Simulation summary

r2SCAN+rVV10 predicts that a top La atom (originally bonded to 9 F) carrying 2 CF3COO (the surface has 2 F fewer) on LaF$_3$(0001) facet (lateral cell area of 1.33 nm²) has a Bader charge of the La atom of 2.39 e, a total Bader charge of the ligands of -1.60 e, an outward displacement of the La atom of 0.03 Å, a length of the La atom's shortest bond to the surface of 2.40 Å and a number of the La atom's remaining bonds to the surface of 8. r2SCAN+rVV10 gives a top La atom (originally bonded to 8 Cl) carrying 2 Me2amd (the surface has 2 Cl fewer; Me2amd = N,N'-dimethylacetamidinate) on LaCl$_3$(10$\bar{1}$0) facet (lateral cell area of 1.96 nm²) a Bader charge of the La atom of 2.12 e, a total Bader charge of the ligands of -1.21 e, an outward displacement of the La atom of 0.31 Å, a length of the La atom's shortest bond to the surface of 2.89 Å and a number of the La atom's remaining bonds to the surface of 6.